At the r2SCAN level, Co2IrPd in No. 123 shows an average Bader charge of Co of 0.47 e, an average Bader charge of Ir of -0.55 e and an average Bader charge of Pd of -0.40 e.